First-principles data

At the DFT (r2SCAN) level, Cu (copper) (space group Fm-3m) ((111)[11-2] shear at a constant hydrostatic pressure of 4 GPa, other stress components relaxed, stress and strain relative to the hydrostatic state) shows an enthalpy per atom relative to the unsheared state at a shear strain of 1.4% of 0.3 meV/atom, an enthalpy per atom relative to the unsheared state at a shear strain of 3.5% of 1.6 meV/atom, an enthalpy per atom relative to the unsheared state at a shear strain of 7% of 5.6 meV/atom, an enthalpy per atom relative to the unsheared state at a shear strain of 10.5% of 11.3 meV/atom, an enthalpy per atom relative to the unsheared state at a shear strain of 12.2% of 14.4 meV/atom and an enthalpy per atom relative to the unsheared state at a shear strain of 14% of 17.6 meV/atom.
At the DFT (r2SCAN) level, MoSi2 (molybdenum disilicide) (space group I4/mmm) (C11b crystal, (110)[1-11] shear loading, hydrostatic confining pressure held at 4 GPa, other stresses relaxed, stress and strain exclude the hydrostatic preload) shows an enthalpy per atom relative to the unsheared state at a shear strain of 1.4% of 1.6 meV/atom, an enthalpy per atom relative to the unsheared state at a shear strain of 3.5% of 10.1 meV/atom, an enthalpy per atom relative to the unsheared state at a shear strain of 7% of 40.1 meV/atom, an enthalpy per atom relative to the unsheared state at a shear strain of 10.5% of 88.5 meV/atom, an enthalpy per atom relative to the unsheared state at a shear strain of 14% of 153.2 meV/atom and an enthalpy per atom relative to the unsheared state at a shear strain of 17.5% of 230.8 meV/atom.